First-principles data

Q: What does HSE06 hybrid DFT give for BiTeS (C2/m, no. 12)?
A: The calculated band gap is 0.1 eV.